Calculated properties

| Formula | Space group | Theory | Remark | Energy of mixing from TiO2 and SnO2 in the P6222 structure [meV/atom] |
|---|---|---|---|---|
| Ti2SnO6 | C222 | SevenNet-0 (machine-learned potential) | doubtful: the cell and its end members may not have kept one structure | -31.90 |